Relaxed structures from a DFT study of interstitial Ga near the interface of amorphous Al2O3 on amorphous InGa3Zn2O8

They can include metastable forms and reference structures, such as a clean host or a free molecule. Learned potentials proposed many of the starting structures, and made any amorphous part.

A periodic cell (Al52Ga31In10O158Zn20, charge +2, net moment 1 μB), relaxed in r2SCAN:
271
Lattice="11 0 0 0 11 0 0 0 25.3497" pbc="T T T"
O 7.866 9.353 0.198
Ga 8.317 3.882 0.285
O 0.28 9.892 0.279
In 2.514 3.883 0.435
Zn 7.548 0.287 0.632
Zn 3.609 0.653 0.679
O 5.589 7.177 0.668
Ga 5.537 5.221 0.929
Ga 9.585 9.066 0.919
Ga 3.425 7.323 1.003
O 8.953 5.444 1.125
O 5.843 3.178 1.19
O 3.684 5.45 1.16
In 10.99 6.17 1.242
O 1.509 7.713 1.196
O 8.982 2.796 1.634
O 3.023 2.272 1.661
Zn 10.928 2.845 1.717
O 3.3 10.072 1.706
O 0.387 0.97 1.77
Zn 1.449 9.687 1.894
O 6.286 0.32 2.133
O 8.995 10.529 2.104
O 0.807 4.441 2.304
O 9.868 7.758 2.313
Ga 6.058 2.055 2.59
O 6.037 5.492 2.755
Zn 8.31 6.363 2.764
O 3.95 7.804 2.76
Ga 10.295 0.337 3.14
O 7.272 7.977 3.053
Zn 8.695 3.622 3.312
Ga 5.641 7.264 3.29
Ga 2.845 1.979 3.436
Ga 3.869 9.841 3.423
In 7.304 9.992 3.423
O 0.383 9.796 3.588
O 4.671 2.511 3.837
Zn 4.803 4.538 3.844
O 0.997 6.695 3.839
Ga 10.738 8.027 3.929
O 7.273 2.382 3.962
Ga 1.298 4.8 4.048
O 2.874 0.315 4.112
O 10.024 1.831 4.249
O 8.746 5.204 4.309
Zn 2.837 7.11 4.309
O 5.44 9.781 4.374
O 1.77 2.922 4.548
O 3.15 5.176 4.654
O 8.683 10.64 4.896
O 2.971 8.891 5.018
O 5.181 7.213 5.115
Zn 1.614 10.311 5.1
Ga 8.362 1.478 5.216
Ga 5.568 2.433 5.512
O 5.961 4.247 5.567
O 10.058 7.913 5.601
Zn 10.763 2.882 5.79
O 0.561 4.681 5.795
Ga 4.649 8.849 5.926
O 6.727 1.16 6.176
In 7.868 4.946 6.226
Zn 4.867 5.811 6.321
O 8.829 2.834 6.496
In 2.5 3.812 6.463
Zn 10.778 6.279 6.581
In 9.166 9.495 6.632
O 4.121 2.406 6.693
O 0.566 10.221 6.665
O 4.583 10.428 6.983
O 7.122 9.115 7.145
O 0.993 2.44 7.374
Ga 6.364 10.767 7.358
O 1.388 6.971 7.477
O 9.239 5.709 7.552
O 6.367 5.99 7.594
Zn 1.514 0.548 7.7
O 3.72 5.027 7.692
O 4.258 8.026 7.704
Ga 0.908 8.677 7.733
O 8.867 0.167 8.008
Ga 4.485 1.853 8.396
In 8.034 2.118 8.44
O 10.144 8.661 8.386
Zn 3.003 6.7 8.578
Ga 3.893 9.746 8.65
O 6.136 1.065 8.728
In 6.228 7.793 8.653
O 3.154 0.707 8.842
Ga 5.426 4.783 8.847
O 7.084 3.907 8.911
O 2.069 9.456 8.877
Ga 0.312 2.674 9.101
Zn 8.733 4.962 9.214
O 0.284 0.805 9.51
O 9.619 3.127 9.577
O 4.515 3.228 9.64
O 5.503 9.582 9.634
Ga 9.639 10.865 9.687
O 1.575 3.785 9.863
O 4.847 6.275 9.854
Ga 9.573 7.804 9.886
O 7.803 7.346 9.998
Zn 1.91 0.035 10.296
O 8.236 0.86 10.514
O 10.16 6.108 10.495
Zn 6.311 0.135 10.569
O 2.308 6.941 10.632
Ga 3.107 3.161 10.776
O 9.917 9.406 10.843
In 1.097 5.346 11.165
O 3.018 9.848 11.264
O 2.491 1.629 11.542
Ga 4.221 6.267 11.598
In 9.106 2.311 11.787
Zn 7.283 7.338 11.845
O 7.983 4.214 11.926
Ga 2.221 8.376 11.878
O 3.246 4.612 11.983
O 5.457 0.805 12.154
O 10.608 3.844 12.178
Ga 9.416 5.37 12.151
O 10.528 0.661 12.352
O 5.935 6.087 12.363
Zn 3.786 0.059 12.557
Ga 10.036 9.714 12.702
Ga 1.181 1.292 12.848
O 3.602 7.55 12.858
O 0.629 8.502 12.928
O 8.199 8.645 12.87
Al 6.777 4.721 13.116
O 0.656 5.783 13.214
O 5.724 3.374 13.403
O 8.184 1.777 13.629
O 2.122 10.934 13.604
Ga 6.296 1.497 13.668
Zn 3.951 4.012 13.72
O 1.272 2.738 13.921
Al 0.233 4.179 13.937
Al 0.678 7.24 14.214
Ga 7.181 8.995 14.349
O 6.495 10.648 14.439
O 9.726 10.194 14.482
O 7.309 5.61 14.635
O 9.637 4.435 14.661
Al 3.812 7.585 14.667
Ga 9.262 0.966 14.912
O 4.22 5.781 14.917
O 5.79 7.797 15.083
O 2.105 6.934 15.16
O 10.177 7.336 15.157
O 3.465 9.294 15.158
Al 8.971 5.981 15.28
Al 2.111 10.456 15.29
O 5.533 1.655 15.429
O 3.251 3.521 15.493
O 0.927 4.401 15.698
Al 5.829 5.994 15.685
O 10.509 2.079 15.822
Al 1.501 2.605 15.775
Al 2.567 5.279 15.808
Al 9.915 9.038 15.924
O 2.25 1.037 16.048
O 8.14 8.612 15.966
O 0.68 9.608 16.027
Al 6.373 0.272 16.178
O 8.18 0.427 16.308
Al 4.727 2.928 16.327
Al 9.77 3.655 16.406
O 5.758 4.34 16.554
O 5.695 9.805 16.848
O 8.119 3.024 16.926
O 8.995 5.295 16.912
Al 6.663 8.296 16.921
Al 4.068 9.263 16.851
O 4.112 7.562 17.114
O 6.754 6.49 17.203
Al 7.327 4.574 17.348
O 2.85 10.234 17.539
O 2.607 5.336 17.57
Al 8.082 1.482 17.714
O 1.539 2.658 17.749
O 4.183 2.171 17.784
Al 1.119 9.644 17.784
Al 2.673 1.088 17.917
O 6.452 0.983 18.027
O 10.225 9.175 18.128
O 10.348 3.545 18.186
Al 2.887 6.97 18.204
O 1.45 7.994 18.274
Al 1.29 4.393 18.388
O 0.93 0.271 18.56
Al 0.003 1.904 18.594
O 0.203 5.774 18.581
O 7.009 8.523 18.631
O 9.436 0.991 18.681
Al 9.55 5.102 18.972
Al 7.341 6.804 19.028
Al 10.813 7.468 19.01
O 7.583 4.82 19.089
Al 5.155 1.599 19.197
O 9.084 6.881 19.169
Al 9.525 10.333 19.376
O 4.664 9.248 19.606
O 3.389 0.903 19.664
O 3.48 6.749 19.826
Al 6.389 9.774 19.765
O 1.954 4.26 20.1
O 6.002 6.407 20.141
O 6.066 2.859 20.185
O 0.577 1.932 20.272
O 8.052 10.239 20.274
Al 1.077 0.173 20.473
O 5.756 0.402 20.472
Al 6.198 4.647 20.56
Al 4.882 7.752 20.628
O 2.135 9.717 20.581
Al 3.803 10.438 20.637
O 9.894 4.709 20.677
O 0.257 7.474 20.73
O 10.535 10.337 20.787
Al 3.003 5.469 20.902
Al 1.41 3.031 21.286
O 4.441 4.565 21.404
O 6.363 8.732 21.356
Al 6.685 1.679 21.53
Al 0.13 5.809 21.587
Al 1.785 8.153 21.566
O 8.363 2.363 21.945
O 3.657 8.204 21.903
Al 7.736 9.654 21.94
O 7.276 4.874 22.028
O 1.874 6.244 22.002
Al 8.948 4.213 22.105
O 1.103 0.426 22.268
O 2.779 2.45 22.283
O 0.495 3.975 22.417
O 3.991 10.925 22.44
Al 10.722 10.218 22.609
O 7.064 0.131 22.747
Al 4.234 3.367 22.686
O 5.713 2.429 22.849
O 9.837 5.961 22.828
O 9.193 9.076 22.75
Al 2.576 0.815 23.046
O 0.898 8.852 23.054
O 5.087 6.397 23.336
Al 6.654 5.765 23.429
Al 4.264 7.89 23.499
Al 5.433 10.802 23.502
Al 8.781 1.744 23.565
Al 9.327 7.464 23.553
O 10.073 0.553 23.904
O 9.333 3.585 23.938
O 7.639 7.134 23.986
Al 0.104 3.964 24.094
O 5.48 9.118 24.062
O 4.129 3.49 24.444
O 2.951 8.009 24.646
O 2.171 0.536 24.699
Al 5.764 2.562 24.76
O 6.713 4.599 24.813
Al 1.125 8.391 24.791
O 5.175 0.837 24.901
O 7.585 1.929 24.871
O 0.973 5.178 24.994
O 10.342 7.691 24.987
Al 6.647 8.194 25.044
O 0.598 2.605 25.111
Al 0.477 0.749 25.256

A periodic cell (Al52Ga31In10O158Zn20, charge +3), relaxed in r2SCAN:
271
Lattice="11 0 0 0 11 0 0 0 25.3497" pbc="T T T"
Ga 8.347 3.83 0.201
O 7.862 9.352 0.202
O 0.294 9.872 0.261
In 2.559 3.9 0.396
Zn 7.527 0.294 0.629
Zn 3.618 0.674 0.687
O 5.63 7.168 0.687
Ga 5.585 5.228 0.942
Ga 9.594 9.073 0.885
Ga 3.444 7.312 1.022
O 8.952 5.4 1.051
O 5.866 3.201 1.197
O 3.723 5.44 1.188
In 10.979 6.16 1.205
O 1.521 7.693 1.198
O 9.109 2.713 1.476
Zn 0.059 2.847 1.626
O 0.447 0.96 1.72
O 3.038 2.307 1.675
O 3.316 10.099 1.735
Zn 1.472 9.67 1.868
O 9.005 10.524 2.097
O 6.323 0.385 2.179
O 0.799 4.472 2.312
O 9.864 7.755 2.274
Ga 6.1 2.122 2.626
Zn 8.281 6.384 2.618
O 6.05 5.524 2.8
O 3.951 7.81 2.786
Ga 10.33 0.356 3.06
Zn 8.885 3.553 3.124
O 7.285 7.971 3.125
Ga 2.854 2.023 3.449
Ga 5.636 7.298 3.356
In 7.307 9.997 3.417
Ga 3.861 9.891 3.453
O 0.387 9.812 3.552
Zn 4.737 4.6 3.804
O 7.364 2.525 3.932
O 4.694 2.58 3.868
O 0.991 6.743 3.901
Ga 10.708 8.057 3.897
O 8.978 5.184 4.04
O 2.878 0.371 4.148
Ga 1.267 4.853 4.052
O 10.05 1.818 4.202
Zn 2.83 7.164 4.356
O 5.437 9.806 4.391
O 1.764 2.959 4.564
O 3.133 5.212 4.681
O 8.616 10.674 4.923
O 2.95 8.959 5.044
Zn 1.567 10.363 5.081
Ga 8.367 1.509 5.17
O 5.14 7.282 5.184
Ga 5.541 2.541 5.556
O 6.029 4.343 5.599
O 10.031 7.997 5.574
Zn 10.877 2.822 5.726
O 0.541 4.707 5.808
In 8.067 4.782 5.82
Ga 4.614 8.942 5.968
O 6.718 1.271 6.146
Zn 4.96 5.855 6.372
O 8.897 2.833 6.456
In 2.488 3.923 6.482
Zn 10.78 6.363 6.504
In 9.128 9.56 6.642
O 0.47 10.305 6.625
O 4.127 2.553 6.747
O 4.587 10.544 7.006
O 7.091 9.222 7.232
O 9.129 5.752 7.257
O 1.028 2.489 7.402
O 1.352 7.059 7.445
Ga 6.373 10.9 7.352
Zn 1.467 0.575 7.734
O 3.694 5.154 7.721
Ga 0.853 8.758 7.682
O 6.258 6.172 7.804
O 4.154 8.183 7.78
O 8.829 0.284 8.042
Ga 4.481 1.96 8.439
O 10.103 8.692 8.38
In 8.044 2.302 8.453
Zn 2.925 6.821 8.622
O 6.156 1.202 8.731
Zn 7.947 5.642 8.672
Ga 3.83 9.918 8.677
In 6.084 8.002 8.75
O 1.965 9.681 8.778
O 3.158 0.822 8.901
Ga 5.252 4.878 8.939
O 6.955 4.007 8.979
Ga 0.338 2.789 9.107
O 9.646 3.394 9.461
O 0.225 0.941 9.568
O 4.446 3.306 9.711
O 5.436 9.746 9.711
Ga 9.605 10.947 9.705
O 1.558 3.911 9.92
O 7.819 7.306 9.937
Ga 9.61 7.851 9.914
O 4.748 6.388 9.962
Zn 1.857 0.139 10.323
O 8.254 0.996 10.549
Zn 6.308 0.301 10.571
O 10.217 6.205 10.562
O 2.16 7.107 10.564
Ga 3.041 3.216 10.847
Ga 9.424 4.581 10.899
O 9.846 9.455 10.854
O 2.98 9.896 11.215
In 1.144 5.489 11.264
O 2.478 1.662 11.595
Ga 4.31 6.266 11.729
Zn 7.304 7.331 11.816
O 8.022 4.079 11.909
Ga 2.231 8.425 11.89
O 3.263 4.665 12.046
In 9.117 2.095 12.094
O 10.627 3.66 12.068
O 5.468 0.814 12.206
O 6.052 6.018 12.34
O 10.562 0.53 12.424
Zn 3.806 0.034 12.548
Ga 10.05 9.626 12.754
Ga 1.201 1.232 12.902
O 3.614 7.569 12.872
O 0.626 8.447 12.941
O 8.25 8.527 12.898
Al 6.903 4.663 13.129
O 0.663 5.702 13.252
O 5.807 3.35 13.453
O 2.162 10.868 13.612
Ga 6.278 1.45 13.753
O 8.172 1.701 13.848
Zn 4.039 4.008 13.751
Al 0.143 4.128 13.88
O 1.155 2.671 13.959
Al 0.682 7.17 14.224
Ga 7.221 8.933 14.383
O 9.698 10.1 14.538
O 6.52 10.586 14.473
O 7.361 5.605 14.613
O 9.597 4.313 14.687
Al 3.825 7.557 14.722
O 4.242 5.745 14.895
Ga 9.282 0.844 15.08
O 5.808 7.747 15.082
O 2.119 6.891 15.159
O 10.192 7.257 15.175
O 3.494 9.266 15.182
Al 9.005 5.895 15.299
Al 2.138 10.415 15.318
O 5.497 1.579 15.473
O 3.242 3.481 15.469
O 0.897 4.354 15.707
Al 5.859 5.946 15.666
Al 1.466 2.569 15.792
Al 2.538 5.222 15.792
O 10.51 1.98 15.937
O 2.25 1.011 16.043
O 8.155 8.525 15.992
Al 9.931 8.948 15.991
O 0.698 9.556 16.027
Al 6.365 0.206 16.225
Al 4.705 2.89 16.34
O 8.165 0.316 16.424
Al 9.759 3.583 16.434
O 5.773 4.284 16.517
O 8.988 5.227 16.93
Al 6.675 8.232 16.94
Al 4.074 9.22 16.889
O 5.704 9.733 16.874
O 8.104 2.953 16.967
O 4.094 7.511 17.083
O 6.744 6.429 17.212
Al 7.317 4.515 17.367
O 2.85 10.21 17.534
O 2.61 5.285 17.553
Al 8.05 1.43 17.79
O 4.165 2.158 17.805
O 1.536 2.617 17.755
Al 1.127 9.605 17.786
Al 2.663 1.061 17.921
O 6.413 0.924 18.06
O 10.219 9.129 18.1
O 10.345 3.503 18.207
Al 2.883 6.916 18.191
O 1.452 7.953 18.272
Al 1.295 4.35 18.382
O 0.922 0.228 18.556
Al 10.995 1.862 18.595
O 0.212 5.731 18.578
O 7.019 8.469 18.646
O 9.43 0.957 18.724
Al 9.558 5.056 18.974
Al 7.349 6.753 19.042
Al 10.821 7.418 19.012
O 7.578 4.776 19.105
Al 5.125 1.563 19.218
O 9.092 6.834 19.163
Al 9.529 10.287 19.375
O 4.668 9.213 19.586
O 3.38 0.859 19.67
O 3.49 6.715 19.81
Al 6.392 9.741 19.76
O 1.98 4.224 20.082
O 6.054 2.822 20.184
O 6.007 6.372 20.151
O 0.59 1.892 20.271
O 8.053 10.205 20.271
Al 1.087 0.134 20.469
O 5.746 0.362 20.49
Al 6.196 4.611 20.561
Al 4.887 7.72 20.618
O 2.141 9.677 20.573
Al 3.812 10.391 20.646
O 9.9 4.671 20.68
O 0.258 7.434 20.729
O 10.548 10.286 20.777
Al 3.014 5.439 20.893
Al 1.438 2.996 21.265
O 4.449 4.539 21.408
O 6.36 8.707 21.355
Al 6.681 1.643 21.52
Al 0.146 5.766 21.589
Al 1.792 8.115 21.555
O 8.355 2.323 21.913
O 3.668 8.184 21.892
Al 7.739 9.621 21.939
O 7.277 4.841 22.025
O 1.893 6.225 21.99
Al 8.939 4.163 22.085
O 1.112 0.381 22.268
O 2.796 2.405 22.27
O 0.555 3.972 22.39
O 4.005 10.889 22.448
Al 10.73 10.172 22.597
Al 4.242 3.327 22.672
O 9.2 9.041 22.741
O 7.093 0.108 22.759
O 5.713 2.383 22.844
O 9.861 5.921 22.837
Al 2.588 0.776 23.037
O 0.911 8.813 23.047
Al 6.659 5.749 23.417
O 5.095 6.389 23.352
Al 8.769 1.679 23.526
Al 9.343 7.429 23.538
Al 4.273 7.884 23.492
Al 5.447 10.797 23.512
O 10.079 0.516 23.887
O 9.365 3.532 23.878
O 7.651 7.116 23.975
Al 0.129 3.947 24.053
O 5.49 9.108 24.062
O 4.148 3.471 24.429
O 2.204 0.494 24.695
O 2.973 7.995 24.66
O 7.587 1.927 24.843
Al 5.78 2.562 24.755
O 6.72 4.573 24.789
Al 1.144 8.367 24.782
O 5.205 0.826 24.927
O 0.664 2.581 25.043
O 0.986 5.154 24.984
O 10.353 7.674 24.975
Al 6.66 8.181 25.027
Al 0.5 0.724 25.208

A periodic cell (Al52Ga31In10O158Zn20, charge +2, net moment 1 μB), relaxed in r2SCAN:
271
Lattice="11 0 0 0 11 0 0 0 25.3497" pbc="T T T"
Ga 8.345 3.847 0.206
O 7.869 9.355 0.19
O 0.294 9.874 0.254
In 2.552 3.899 0.403
Zn 7.563 0.304 0.638
Zn 3.616 0.67 0.69
O 5.618 7.167 0.661
Ga 5.575 5.226 0.94
Ga 9.597 9.071 0.885
O 8.959 5.418 1.038
Ga 3.445 7.319 1.013
O 5.86 3.2 1.189
O 3.716 5.446 1.17
In 10.989 6.163 1.214
O 1.523 7.699 1.188
O 9.101 2.727 1.474
Zn 0.049 2.84 1.64
O 0.437 0.954 1.725
O 3.034 2.3 1.668
O 3.317 10.082 1.715
Zn 1.468 9.679 1.87
O 9.009 10.531 2.081
O 6.321 0.378 2.157
O 0.814 4.463 2.298
O 9.87 7.76 2.274
Ga 6.095 2.114 2.617
Zn 8.286 6.38 2.623
O 6.05 5.526 2.785
O 3.956 7.805 2.776
Ga 10.323 0.349 3.081
Zn 8.885 3.542 3.146
O 7.284 7.978 3.083
Ga 5.642 7.298 3.349
Ga 2.857 2.022 3.447
Ga 3.863 9.874 3.438
In 7.309 10.002 3.41
O 0.392 9.809 3.555
Zn 4.764 4.596 3.829
O 7.363 2.507 3.912
O 4.694 2.57 3.859
O 0.999 6.735 3.864
Ga 10.717 8.05 3.9
Ga 1.278 4.843 4.045
O 8.957 5.185 4.046
O 2.88 0.359 4.12
O 10.047 1.839 4.189
Zn 2.835 7.154 4.349
O 5.442 9.791 4.368
O 1.765 2.956 4.556
O 3.137 5.21 4.672
O 8.656 10.675 4.886
O 2.965 8.948 5.03
Zn 1.588 10.357 5.086
Ga 8.362 1.507 5.168
O 5.156 7.269 5.17
Ga 5.53 2.519 5.556
O 6.015 4.326 5.58
O 10.043 7.987 5.576
Zn 10.856 2.835 5.74
O 0.542 4.713 5.793
In 8.049 4.8 5.845
Ga 4.636 8.932 5.958
O 6.705 1.232 6.105
O 8.88 2.833 6.448
Zn 4.963 5.852 6.375
In 2.482 3.922 6.49
Zn 10.783 6.352 6.529
In 9.119 9.549 6.63
O 0.5 10.303 6.63
O 4.112 2.537 6.739
O 4.585 10.534 6.989
O 7.072 9.202 7.18
O 9.14 5.742 7.279
O 1.016 2.5 7.396
Ga 6.376 10.89 7.352
O 1.348 7.051 7.473
Zn 1.47 0.59 7.724
O 3.703 5.149 7.72
Ga 0.853 8.758 7.697
O 6.295 6.149 7.775
O 4.169 8.162 7.755
O 8.801 0.266 8.015
Ga 4.469 1.948 8.435
O 10.099 8.726 8.388
In 8.046 2.294 8.465
Zn 2.941 6.815 8.625
O 6.147 1.195 8.717
Zn 7.967 5.627 8.713
In 6.1 7.983 8.734
Ga 3.834 9.899 8.656
O 1.983 9.624 8.817
O 3.142 0.801 8.882
Ga 5.268 4.863 8.932
O 6.958 3.995 8.988
Ga 0.334 2.782 9.114
O 0.224 0.919 9.548
O 9.642 3.377 9.487
O 4.444 3.293 9.705
O 5.437 9.736 9.687
Ga 9.6 10.921 9.674
O 1.563 3.902 9.916
O 4.794 6.385 9.944
O 7.823 7.316 9.937
Ga 9.617 7.856 9.923
Zn 1.849 0.109 10.315
O 8.248 0.972 10.531
Zn 6.31 0.281 10.563
O 10.248 6.226 10.582
O 2.278 7.063 10.631
Ga 3.043 3.211 10.845
Ga 9.407 4.608 10.899
O 9.861 9.458 10.864
O 2.984 9.898 11.238
In 1.146 5.48 11.268
O 2.477 1.653 11.592
Ga 4.269 6.291 11.697
Zn 7.284 7.327 11.807
O 8.014 4.085 11.925
Ga 2.245 8.43 11.925
O 3.267 4.658 12.046
In 9.104 2.097 12.064
O 10.619 3.675 12.074
O 5.476 0.823 12.201
O 10.554 0.542 12.446
O 6.014 6.031 12.356
Zn 3.803 0.063 12.541
Ga 10.05 9.628 12.754
Ga 1.196 1.242 12.896
O 3.625 7.58 12.909
O 8.246 8.515 12.904
O 0.635 8.447 12.962
Al 6.881 4.678 13.124
O 0.693 5.694 13.277
O 5.798 3.359 13.474
O 2.161 10.885 13.62
Ga 6.281 1.46 13.748
Zn 4.03 4.026 13.749
O 8.173 1.705 13.84
Al 0.131 4.123 13.86
O 1.158 2.68 13.966
Al 0.687 7.166 14.236
Ga 7.221 8.932 14.379
O 9.696 10.1 14.54
O 6.517 10.583 14.475
O 7.355 5.607 14.621
O 9.602 4.324 14.691
Al 3.822 7.558 14.744
O 4.234 5.748 14.925
Ga 9.287 0.852 15.065
O 5.806 7.751 15.112
O 2.112 6.894 15.193
O 10.192 7.261 15.181
O 3.482 9.268 15.207
Al 9.001 5.901 15.298
Al 2.129 10.419 15.315
O 5.496 1.578 15.472
O 3.234 3.483 15.476
Al 5.858 5.94 15.673
Al 1.463 2.564 15.796
O 0.879 4.341 15.753
Al 2.529 5.218 15.807
O 10.516 1.979 15.943
O 8.151 8.528 15.999
Al 9.926 8.952 15.984
O 0.692 9.566 16.04
O 2.251 1.008 16.056
Al 6.369 0.208 16.218
Al 4.704 2.89 16.335
O 8.17 0.323 16.416
Al 9.792 3.6 16.43
O 5.778 4.277 16.526
O 8.997 5.238 16.935
Al 6.658 8.231 16.931
Al 4.069 9.232 16.907
O 5.7 9.748 16.887
O 8.128 2.963 16.961
O 4.1 7.524 17.108
O 6.745 6.425 17.217
Al 7.328 4.514 17.363
O 2.611 5.287 17.567
O 2.849 10.215 17.565
Al 8.059 1.439 17.776
O 4.167 2.159 17.805
O 1.54 2.612 17.77
Al 1.125 9.61 17.795
Al 2.665 1.065 17.929
O 6.422 0.943 18.055
O 10.219 9.131 18.117
O 10.357 3.513 18.215
Al 2.879 6.92 18.197
O 1.45 7.958 18.28
Al 1.283 4.352 18.377
O 0.913 0.23 18.568
Al 10.996 1.865 18.599
O 0.209 5.742 18.583
O 7.008 8.468 18.641
O 9.427 0.965 18.728
Al 9.556 5.064 18.973
Al 7.343 6.754 19.034
Al 10.814 7.428 19.016
O 7.58 4.775 19.104
Al 5.131 1.567 19.213
O 9.086 6.839 19.172
Al 9.529 10.296 19.378
O 4.664 9.216 19.591
O 3.382 0.868 19.678
O 3.486 6.72 19.818
Al 6.389 9.739 19.756
O 1.969 4.229 20.085
O 6.003 6.371 20.147
O 6.055 2.824 20.185
O 0.582 1.896 20.28
O 8.051 10.2 20.268
Al 1.08 0.14 20.476
O 5.751 0.364 20.483
Al 6.196 4.612 20.558
Al 4.885 7.72 20.621
O 2.135 9.683 20.575
Al 3.807 10.395 20.645
O 9.899 4.675 20.68
O 0.255 7.441 20.733
O 10.54 10.296 20.787
Al 3.009 5.44 20.893
Al 1.433 3.001 21.268
O 4.444 4.536 21.401
O 6.359 8.705 21.354
Al 6.681 1.644 21.519
Al 0.143 5.771 21.588
Al 1.79 8.12 21.557
O 8.355 2.327 21.913
O 3.663 8.194 21.892
Al 7.736 9.622 21.936
O 7.275 4.844 22.023
O 1.89 6.228 21.991
Al 8.939 4.17 22.085
O 1.11 0.385 22.273
O 2.791 2.41 22.271
O 0.549 3.975 22.394
O 4.003 10.895 22.445
Al 10.726 10.178 22.603
Al 4.24 3.331 22.67
O 9.197 9.044 22.742
O 7.086 0.109 22.752
O 5.713 2.388 22.84
O 9.854 5.926 22.833
Al 2.587 0.781 23.04
O 0.908 8.818 23.046
O 5.094 6.393 23.319
Al 6.657 5.753 23.413
Al 8.771 1.692 23.529
Al 9.341 7.432 23.54
Al 4.275 7.887 23.488
Al 5.445 10.8 23.51
O 10.075 0.521 23.888
O 9.361 3.539 23.878
O 7.647 7.121 23.971
Al 0.126 3.948 24.059
O 5.491 9.112 24.056
O 4.144 3.478 24.426
O 2.972 7.997 24.649
O 2.199 0.499 24.695
O 7.583 1.926 24.838
Al 5.775 2.562 24.754
O 6.718 4.579 24.786
Al 1.143 8.37 24.781
O 5.189 0.833 24.914
O 0.655 2.582 25.047
O 0.985 5.158 24.98
O 10.355 7.676 24.971
Al 6.662 8.188 25.027
Al 0.497 0.726 25.215
